{"formula": "TiHf2NbO8", "sg": "Cmmm", "case": "neutral O vacancy (next to 2 Hf and 1 Ti), 24-atom cell", "xc": "AM05", "net spin moment of the cell [μB]": 2, "largest spin moment on one atom [μB]": 0.695}
{"formula": "Fe2MgO4", "sg": "P2/m, #10", "case": "Ru(Fe) defect, substituted fraction x = 1/8", "xc": "PBEsol", "net spin moment of the cell [μB]": 2, "largest spin moment on one atom [μB]": 3.332}
{"formula": "Zn2CdSTe2", "sg": "C222, #21", "xc": "optPBE-vdW", "density of states within about 0.4 eV of the Fermi level [states/eV per atom]": 0.052}
{"formula": "C11b MoGe2", "case": "Mn(Ge) defect, x_Mn = 5.56%", "xc": "HSEsol", "density of states within about 0.4 eV of the Fermi level [states/eV per atom]": 0.211, "spin polarisation near the Fermi level [%]": 38.61, "net spin moment of the cell [μB]": 3.54, "largest spin moment on one atom [μB]": 4.186}
{"formula": "Cu5Rh(1 1 0) slab", "sg": "P4/mmm, #123", "case": "7.3 Å thick film", "xc": "HSE06", "remark": "doubtful: it includes the strain energy of another functional's geometry", "surface energy [J/m²]": 1.57}
{"formula": "Sr3BaPo4", "sg": "Pm-3m, #221", "xc": "PET-MAD-S 1.6 (machine-learned potential)", "transverse speed of sound in a polycrystal [km/s]": 1.730, "elastic Debye temperature [K]": 165.7}
{"formula": "AlRh2Mg(1 1 0) slab", "sg": "P4/mmm, #123", "case": "8.5 Å thick film", "xc": "r2SCAN", "work function [eV]": 4.45}
{"formula": "Al3Ga5P6As2", "sg": "Cm, #8", "xc": "HSE06", "calculated widest gap near the Fermi level [eV]": 2.178, "calculated gap between filled and empty levels [eV]": 2.178}
{"formula": "Ti2NbC", "sg": "C2/m", "case": "(010) surface, 10.6 Å film", "xc": "HSE06", "work function [eV]": 3.21}
{"formula": "MnAsS4", "case": "two-dimensional crystal", "xc": "HSE06", "work function [eV]": 5.68}
{"formula": "YPt5Pd2", "sg": "Pbam", "case": "Ni substituting for Pd, 1 in 8", "xc": "MACE-MPA-0 (machine-learned potential)", "substitution energy [eV]": 0.31}
{"formula": "CsPS3", "sg": "Immm, #71", "xc": "LDA", "calculated widest gap near the Fermi level [eV]": 1.765, "calculated gap between filled and empty levels [eV]": 1.765}